Calculated properties

Crystal; Symmetry; System; Theory; Remark; Isotropic part of the ²⁹Si hyperfine tensor [MHz]; ²⁹Si dipolar hyperfine coupling T (A∥ = a_iso + 2T) [MHz]
4H-silicon carbide; -; Nb atom occupying a Si lattice site, 4H polytype, charge -1, spin 1, on the quasi-cubic site of Si, about C3v symmetry, nucleus: Si with 4 C at 1.85 to 1.91 Å, 3.3 Å from the atom with the most spin, mean of 3 alike; r2SCAN on HSE06 geometries; the isotropic part lacks core polarization; -22.7; -0.74
diamond cubic silicon; Fd-3m, #227; substitutional Zn dopant paired with a Ni interstitial, charge -1, spin 1/2, about Cs symmetry, nucleus: Si with 1 Ni at 2.30 Å and 4 Si at 2.35 to 2.45 Å, 2.3 Å from the atom with the most spin; PBEsol on HSE06 geometries; the isotropic part lacks core polarization; -5.73; -7.27
β-silicon nitride; -; P atom occupying a Si lattice site paired with a Ti atom occupying a Si lattice site, charge 0, spin 1/2, about C1 symmetry, nucleus: Si with 4 N at 1.68 to 1.76 Å, 2.99 Å from the atom with the most spin; HSE; the isotropic part lacks core polarization; -12.2; 0.49